DFT results

trigonal Al2Be2C3Mg in #164 was studied in r²SCAN, where its rigidity modulus equals 137 GPa and its Young's modulus equals 320 GPa.
rhombohedral Au3Bi2CsK2 in #166 was studied in r2SCAN+rVV10, where its rigidity modulus equals 12 GPa and its Young's modulus equals 30 GPa.